Calculated properties

At the PBE level, MgCdSSe (P3m1, #156) (biaxial ε_∥ = +1.5%, (0001) plane) shows an E(ε) − E(0) of 2.767 meV/atom and a mean in-plane stress (negative in compression) of 1.207 GPa. According to r2SCAN, cubic indium monoarsenide (F-43m, #216) (biaxial ε_∥ = +2.25%, (110) plane) has an E(ε) − E(0) of 9.595 meV/atom and a mean in-plane stress (negative in compression) of 2.379 GPa. At the GFN1-xTB (tight binding) level, rutile TiO2 (P42/mnm) (+1.2% biaxial strain in the (100) plane) shows an E(ε) − E(0) of 2.160 meV/atom and a mean in-plane stress (negative in compression) of 3.127 GPa. According to PET-MAD-S 1.6+D3(BJ) (machine-learned potential), SnGeO4 (Pnc2, #30) (biaxial ε_∥ = +1.5%, (001) plane) has an E(ε) − E(0) of 5.666 meV/atom and a mean in-plane stress (negative in compression) of 5.777 GPa. According to PET-OMAD-S (machine-learned potential), C40 tantalum disilicide (P6422, #181) (+1.5% axial strain in the [1-100] direction) has an E(ε) − E(0) of 2.986 meV/atom and a longitudinal stress in uniaxial tension (+) or compression (−) of 4.351 GPa. According to MACE-MPA-0 (machine-learned potential), VYAs2 (P4/mmm, #123) (biaxial ε_∥ = +3%, (001) plane) has an E(ε) − E(0) of 20.53 meV/atom and a mean in-plane stress (negative in compression) of 4.817 GPa. According to PBE, SnGeSi14 (P-42m) (-1.6% biaxial strain in the (001) plane) has an E(ε) − E(0) of 5.537 meV/atom and a mean in-plane stress (negative in compression) of -2.596 GPa. At the MACE-MPA-0 (machine-learned potential) level, Zn2Cd2S3Se (P3m1, #156) (+1% axial strain in the [0001] direction) shows an E(ε) − E(0) of 0.635 meV/atom and a longitudinal stress in uniaxial tension (+) or compression (−) of 0.847 GPa. At the PBE level, InAlSb2 (P3m1) (+1.2% biaxial strain in the (0001) plane) shows an E(ε) − E(0) of 2.778 meV/atom and a mean in-plane stress (negative in compression) of 1.095 GPa. At the PET-MAD-S 1.6 (machine-learned potential) level, Ti11MgSi8 (P4/m, #83) (biaxial ε_∥ = -0.8%, (001) plane) shows an E(ε) − E(0) of 1.629 meV/atom and a mean in-plane stress (negative in compression) of -2.171 GPa. According to PET-OMat-S (machine-learned potential), Ge3Si3N8 (Pm) (-1% biaxial strain in the (010) plane) has an E(ε) − E(0) of 3.403 meV/atom and a mean in-plane stress (negative in compression) of -4.686 GPa. At the PBEsol level, SnSi3 (R3m, #160) (biaxial ε_∥ = -0.75%, (0001) plane) shows an E(ε) − E(0) of 1.238 meV/atom and a mean in-plane stress (negative in compression) of -1.161 GPa.